| formula | space group | system | method | remark | total spin magnetic moment of the cell [μB] | maximum atom-resolved spin moment [μB] |
|---|---|---|---|---|---|---|
| chalcopyrite AgInS₂ | I4̄2d | vanadium-on-silver substitution, 25% V substitution | r2SCAN+D3(BJ) | doubtful: the moment doesn't fit the electron count, so bands are partly filled on this k-mesh | 3.625 | 2.587 |
| Ba₃Ru₂NiO₉ (barium ruthenium nickel oxide) | P3̄m1 | neutral vacancy on the barium sublattice (site 1 of 2), 30 atoms per supercell | optB88-vdW | not the ground state; doubtful: the moment doesn't fit the electron count, so bands are partly filled on this k-mesh | 2.445 | 0.912 |
| orthorhombic S₂Si | - | bismuth-on-sulfur substitution, site fraction 1/32 | rVV10 | - | 1 | 0.304 |
| ordered In₀.₂₅Ga₀.₅Al₀.₂₅Se | P3m1 | lead-on-aluminum substitution (next to 1 In and 3 Se), site fraction 1/6 | r2SCAN+rVV10 | doubtful | 0.125 | 0.017 |